crystal & space group & functional & shortest distance from Ru to another atom [Å] \\
\hline
monoclinic BaRuN₃ & No. 12 & r2SCAN & 1.848 \\